Calculated properties

Within HSE, the neutral point defect Sn_Ge (site 2 of 6) in ordered Sn₀.₄Ge₀.₆ in Cm (tin-rich, 30 atoms/cell) (remark: doubtful: it includes the strain energy of another functional's geometry) is found to have an E_form of 0.27 eV.